Calculated properties

* monoclinic Sc$_6$Ge$_2$Te$_3$Se (space group C2/m): r²SCAN elastic constant C$_{44}$ 68.2 GPa, elastic constant C$_{55}$ 42.8 GPa, elastic constant C$_{66}$ 39.1 GPa, elastic constant C$_{15}$ 12.3 GPa, elastic constant C$_{25}$ -7.4 GPa, elastic constant C$_{35}$ -5.8 GPa